Q: What does DFT (PBEsol) give for zinc-doped Hf0.5Zr0.5O2, monoclinic P21/c polymorph, 3.12% cation-site substitution, 1.56% of O sites vacant as compensation (on a (111) polar-phase template at -2% epitaxial strain, in its own energetically favored orientation, one Zr16Hf15ZnO63 quasirandom configuration) (remark: not checked against measurements; the monoclinic phase is strongly distorted)?
A: The εr^S (static, mean) is 22.6, the out-of-plane static dielectric constant at constant strain, long axis about 55° and twofold axis about 55° off the film normal, the normal lying in its acute angle is 21.4, the one third of the trace of the optical dielectric tensor is 5.10, the minimum principal static dielectric constant (clamped, constant strain) is 17.1, the intermediate principal value of the clamped static dielectric tensor is 21.8 and the highest principal static k value at fixed strain is 28.8.

Task: estimate the ωB97X-D3(BJ) result for gaseous TiF2Cl (name: chlorodifluorotitanium).
Answer: harmonic frequency 1 of 6 (lowest to highest) 107 cm^-1, harmonic frequency 2 of 6 (lowest to highest) 131 cm^-1, harmonic frequency 3 of 6 (lowest to highest) 174 cm^-1, harmonic frequency 4 of 6 (lowest to highest) 448 cm^-1, harmonic frequency 5 of 6 (lowest to highest) 716 cm^-1 and harmonic frequency 6 of 6 (lowest to highest) 768 cm^-1